Simulation summary

We ran r2SCAN on SrLuCuSe2S [No. 63] and found that its number of 5d electrons per lutetium atom in filled states is 2.0, its number of 4f electrons per lutetium atom in filled states is 14, its normalized first moment of the occupied Lu 4f projected density of states about the VBM is -4.81 eV, its number of 3d electrons per copper atom in filled states is 9.7, its normalized first moment of the occupied Cu 3d projected density of states about the VBM is -1.97 eV and its number of 4p electrons per selenium atom in filled states is 5.0.